Simulation summary

rev-vdW-DF2 gives HCO adsorbed on Si-terminated hexagonal MoSi2(10-11) (remark: this method missed its lab check) a formation energy referenced to gas-phase CH<sub>4</sub>, H<sub>2</sub>O and H<sub>2</sub> of 0.96 eV.

rev-vdW-DF2 gives the surface reaction Rh(CH<sub>2</sub>CHCH<sub>2</sub>)(CO)<sub>2</sub>* + O* ⟶ Rh(CH<sub>2</sub>CHCH<sub>2</sub>)(CO)* + CO<sub>2</sub>* on the Rh(211) slab (remark: the saddle is only one stage's, and another may be higher; DFT didn't follow the whole path) a Rh-C separation at the saddle point for the dissociating bond of 2.02 angstrom, a d(C–O) at the transition state for the incipient bond of 1.79 angstrom, a modulus of the imaginary harmonic frequency of the transition structure on a rigid slab of 372 1/cm, a net Bader charge on the adsorbate in the activated complex of -0.86 e and a ZPVE correction to the forward barrier height of -0.02 eV.

r²SCAN+rVV10 predicts that the etch step (*Ge)(*Si)(*SiCl)SiCl + HCl(g) → (*Ge)(*SiCl)SiCl2 + *SiH (HCl breaking the Si-Si back bond; Ge in place of one of the site's Si neighbours) on (2×1) Si(100) with one chlorine atom chemisorbed on each atom of the surface dimers (periodic slab with a lateral area of 1.18 nm²) has a length of the new silicon–chlorine bond in the reaction product of 2.05 angstrom and a length of the new silicon–hydrogen bond in the reaction product of 1.49 angstrom.

ωB97M-V//ωB97X-D3(BJ) predicts that the pre-reactive complex for the silylation reaction RhCl(CO)<sub>2</sub> + SiHCl<sub>3</sub> → Rh(SiCl<sub>3</sub>)(CO)<sub>2</sub> + HCl in the gas phase (singlet state) (remark: not checked against measurements) has a ΔH(298 K) relative to separated reactants of -63.8 kJ mol⁻¹.

PBEsol + Boltzmann transport gives rock-salt zirconium nitride (remark: the same calculation in r2SCAN missed its lab check) a resistivity due to electron-phonon scattering at 295 K of 10.8 μΩ cm, a resistivity due to electron-phonon scattering at 373 K of 14.7 μΩ cm and a resistivity due to electron-phonon scattering at 673 K of 28.8 μΩ cm.

r²SCAN ΔSCF on r²SCAN+rVV10 geometries gives a C atom (bonded to 2 H, C and Si) of intact adsorbed Si(nPr)(OMe)3 on bare Cu(111) (coverage 0.67 per nm²) (remark: not checked against measurements) an initial-state part of the C 1s shift (relative to C bonded to 2 H, C and Si in gaseous Si(nPr)(OMe)3, after adding the adsorbate-free surface's work function) of 1.45 eV.

B3LYP-D4/C-PCM with no outer waters predicts that Zn(C<sub>5</sub>H<sub>7</sub>O<sub>2</sub>)(H<sub>2</sub>O)<sub>4</sub>⁺ (aq) (octahedral, singlet, ligand bound by 2 carbonyl O; ligand, in any protonation state: acetylacetonate) has a bond length from Zn to the ligand's carbonyl O of 2.031 Å, a shortest Zn–O<sub>w</sub> bond distance of 2.148 angstrom and a greatest zinc–oxygen bond length to an aqua ligand of 2.188 angstrom.

B3LYP-D4/C-PCM gives TS1 for W–O cleavage by NH<sub>3</sub> in the WO<sub>3</sub> cluster model WO<sub>2</sub>(OH)-OWO<sub>2</sub>OH in aqueous solution (3 further explicit waters, etchant at 1 mol/L, a path on which the metal first binds the new group; at this point: W-N forms and H transfer) a W-O bond distance (bond to the leaving group) of 1.874 angstrom, a magnitude of the imaginary frequency ν‡ of 207 1/cm, a length of the forming W–N bond of 3.067 angstrom and a ∠(incoming group···central atom–leaving group) of 76 degrees.

r²SCAN+rVV10 gives an Ir_5 cluster adsorbed on the α-cristobalite SiO<sub>2</sub>(101) surface at a coverage of 4.9 single silanols/nm² (lowest-energy flat-lying configuration) (remark: may include a change of the surface itself; the program warned about an electronic state; the flat form isn't level) a shortest Ir-Ir bond length in the cluster of 2.24 angstrom, a d<sub>min</sub>(O_surf) of 2.16 angstrom, a net Bader charge of the cluster of 0.03 e, a sum of the Hirshfeld spin moments of the cluster atoms of 1.0 μB and an adhesion energy from a single-point free-cluster reference at the supported geometry (positive if bound) of 2.54 eV.

DFT-PBEsol gives the band of the rock of NH2 bonded to Si (the highest in wavenumber of 3 such; one mode per cell) at the reacting site after the step N-H* + Hf(NEtMe)4 → N-Hf(NEtMe)3* + HNEtMe on β-Si3N4(0001) with 6.0 NH2 and 6.0 NH per nm² (1.5 nm² cell) (remark: not checked against measurements; the product may have lower forms) an IR band intensity per simulation cell (electric field along the surface normal) of 1.1 km/mol.

DFT-PBEsol gives MgZr2 (R-3m) (r2SCAN structure) an a-axis ρ₀λ figure of merit in the constant-mean-free-path approximation of 14.3 ×10⁻¹⁶ Ω m², a resistivity–mean free path product for transport along c, constant-λ approximation of 55.9 ×10⁻¹⁶ Ω m² and a ρ×λ figure of merit (constant mean free path, from the isotropic average of the conductivity tensor) of 19.0 ×10⁻¹⁶ Ω m².

DFT-PBEsol predicts that wurtzite BeO doped with 41.7% Zn on the cation sites (σ = 0, monodomain, single SQS configuration, Be<sub>28</sub>Zn<sub>20</sub>O<sub>48</sub>) (remark: not checked against measurements) has an e33 of 0.83 C m⁻², an e31 of -0.42 C m⁻², an e15 of -0.25 C m⁻² and an e<sub>31</sub>,f of -0.70 C m⁻².

PBEsol on r²SCAN+rVV10 geometries predicts that a free-standing (100) film of 6 cation layers cut from polar orthorhombic (Pca21) HfO2 (polar axis c, with 1 HF taken up on each face per 25 Å² cell) (remark: not checked against measurements) has an E<sub>surf</sub> (mean of both faces, relative to the crystal and free HF at 0 K) of 0.1 J m-2, a total energy referenced to the bulk monoclinic (P21/c) crystal and isolated HF molecules at T = 0 K of 91.6 meV per cation, a relative energy of the parent bulk polymorph, referenced to bulk monoclinic P21/c of 60.0 meV per cation and an E<sub>ads</sub> per HF on the clean slab (negative if exothermic) of -2.386 eV.

r²SCAN+rVV10 predicts that In on W's site in free-standing monolayer 2H-WS2 (remark: a lower bound, as the guest's own compounds aren't counted; not checked against measurements) has an uncharged-defect formation energy (W-rich, μ_In from solid In) of 5.04 eV and an uncharged-defect formation energy (S-rich, μ_In from solid In) of 2.49 eV.

ωB97X-D3(BJ) predicts that the transition state (TS) of HfCl<sub>4</sub>(g) + Si(OSiH<sub>3</sub>)<sub>3</sub>(g) → HfCl<sub>3</sub>(g) + SiCl(OSiH<sub>3</sub>)<sub>3</sub>(g) (doublet path; second reactant: a molecular model of an E′ centre, which is a threefold Si with an unpaired electron; surface modeled: silica) (remark: another of the model's groups binds in the highest saddle, which may lie too low) has a total spin population on the atoms of the first reactant of 0.55.

HSE06+rVV10 on r²SCAN+rVV10 geometries predicts that a single W adatom on free-standing pristine monolayer 1H-MoS<sub>2</sub> under 6% biaxial tensile strain (remark: not checked against measurements; assumes that the spin changes freely) has a trans-sheet penetration energy barrier measured from the as-landed position of 2.52 eV.

PBE0-D3(BJ)//ωB97X-D3(BJ) gives the gas-phase dissociative ionization e⁻ + GeH(NMe2) → GeH⁺ + NMe2 + 2 e⁻ (remark: not checked against measurements) a thermochemical onset at 0 K of 11.07 eV.

PBEsol + dilute-defect thermodynamics predicts that Sc on Al's site in Al2Sc (Fd-3m) (remark: not checked against measurements) has an apparent defect formation energy at 300 °C, stoichiometric composition of 1.42 eV, an E<sub>f</sub>^eff (300 °C, 0.2 at.% excess Al) of 2.84 eV and an E<sub>f</sub>^eff (300 °C, 0.2 at.% excess Sc) of 0.00 eV.

PBE0-D3(BJ)/SMD//B3LYP-D4 gives wet-chemical Si-Si bond oxidation by aqueous peracetic acid in a SiH<sub>2</sub>(OH)-Si(SiH<sub>3</sub>)<sub>3</sub> cluster representing silicon (3 additional explicit waters, etchant concentration 1 mol L⁻¹, via a stepwise oxidation mechanism, not the lowest route located) (remark: this method missed its lab check) a ΔG‡(25 °C, largest rise from reactants or any earlier minimum) of 65.6 kJ mol⁻¹.

r²SCAN with semicore states predicts that an O atom (bonded to 3 In and 1 Zn at 2.14 to 2.19 Å) (the lower in coupling of 2 such) in amorphous oxide with a metal composition of In:Ga:Zn = 4:1:1 (pristine, quenched model 2) (remark: such values missed their lab check; a learned potential made the glass) has a ¹⁷O quadrupole coupling C_Q (eQV_zz/h) of 3.28 MHz.

HSE06 ΔSCF on r²SCAN geometries gives an O atom (of a hydroxyl; neighbours Ga at 1.91 Å (which has 5 O), Ga at 2.03 Å (5 O), In at 2.63 Å (7 O); H at 0.985 Å; 0.99 Å from the defect) at interstitial H (charge -1; as a hydroxyl; nearest metals Ga at 2.5 Å, Ga at 2.5 Å, Ga at 2.5 Å, In at 2.5 Å and Ga at 3.1 Å) in In-Ga-O in the amorphous phase (In:Ga at. ratio 1:1) (remark: a learned potential made the glass; metals trap two of the electrons, and in HSE06 such forms are almost never as stable as charge +1; includes a lasting rearrangement of the glass; without the cell's charged background, about 0.2 eV higher per unit of positive charge) an O 1s core-level binding energy shift relative to the O average in the defect-free film of 1.05 eV.

rev-vdW-DF2//r²SCAN+rVV10 predicts that NO(ads) on a-InGaZnO<sub>4</sub>, OH site density 6.9 /nm² (not dissociated, surface concentration 0.86E14 cm-2) (remark: not checked against measurements; one small patch, and a learned potential made the glass; the surface is metastable, as it has a lower form) has an electronic adsorption energy ΔE<sub>ads</sub>, exothermic negative of -0.32 eV.

rev-vdW-DF2 gives C adsorbed on free-standing single-layer 2H-MoS<sub>2</sub> (remark: the same atoms are lower as another defect; not checked against measurements) a binding energy of the free neutral atom to the sheet (positive if bound) of 2.38 eV.

HSE06 on r²SCAN geometries gives an O atom (bonded to 1 In and 2 Ga; 2.95 Å from the defect) at an O vacancy holding one H (charge -1; as H on metal; the missing O was bonded to 3 In and 1 Ga; nearest metals Ga at 2.3 Å, In at 2.3 Å, In at 2.4 Å, In at 2.5 Å and Zn at 3.1 Å) in amorphous In-Ga-Zn oxide (In:Ga:Zn = 1:2:1) (remark: such values missed their lab check; a learned potential made the glass; it may ionize in a larger cell; metals trap two of the electrons, and in HSE06 such forms are almost never as stable as charge +1; includes a lasting rearrangement of the glass) a ¹⁷O quadrupole coupling C_Q (eQV_zz/h) of 5.28 MHz.